Simulation summary

crystal, case, method, remark, result
"hydroxylated m-ZrO2(-111) with 2.3 terminal OH, 2.3 bridging OH and 2.3 H2O per nm²", -, PBEsol ΔSCF on r2SCAN+rVV10 geometries, "its lab check passed, but had no case like this; its calibration, in a metal, may not carry over", interior Zr 3d5/2 XPS peak position (ca. 5 Å deep) on a vacuum-referenced binding-energy scale calibrated with one measured line 185.86 eV
α-cristobalite SiO2(101) with 4.9 single silanols per nm², "Zr atom (in C6H20HfN3O3Zr; bonded to 3 O, and to 2 O of the surface) of the adsorbed product of the step Zr-O-H* + Hf(NMe2)4 → Zr-O-Hf(NMe2)3* + HNMe2 (earlier: ZrCl4 binds at O-H and loses Cl as HCl, then H2O replaces the grafted group's Cl with OH, releasing HCl (three times)), coverage 0.61 per nm²", PBEsol ΔSCF on r2SCAN+rVV10 geometries, "its lab check passed, but had no case like this; its calibration, in a metal, may not carry over; the product may have lower forms; less sure, as electrons probably drifted into a level that the hole pulls down; less sure for a transition metal in a compound", Zr 3d5/2 core-electron binding energy (CEBE) from the adsorbate-free substrate's vacuum level on a scale anchored to one measured line 187.39 eV
bare Ru(0001), "Zr atom (bonded to 4 N, and to Ru of the surface) of intact adsorbed Zr(NMe2)4, coverage 0.99 per nm²", r2SCAN ΔSCF on r2SCAN+rVV10 geometries, "its lab check passed, but had no case like this; its calibration, in a metal, may not carry over; less sure for a transition metal in a compound", "Zr 3d5/2 BE (vs. E_F, one-point calibration to experiment) 179.91 eV"
gaseous zirconium tetrabromide (ZrBr4), "Zr atom (bonded to 4 Br), free molecule", r2SCAN ΔSCF on r2SCAN+rVV10 geometries, "its lab check passed, but lacked some of these elements; its calibration, in a metal, may not carry over; less sure for a transition metal in a compound", "Zr 3d5/2 binding energy (referenced to the vacuum level, calibrated to one measured line) 188.80 eV"
clean m-HfO2(-111), "Zr atom (bonded to 4 Cl, and to 2 O of the surface) of intact adsorbed ZrCl4, θ = 0.76 nm⁻²", r2SCAN ΔSCF on r2SCAN+rVV10 geometries, "its lab check passed, but had no case like this; partly dissociated, with a bond stretched by over 18%; its calibration, in a metal, may not carry over; less sure for a transition metal in a compound", Zr 3d5/2 core-electron binding energy (CEBE) from the adsorbate-free substrate's vacuum level on a scale anchored to one measured line 187.53 eV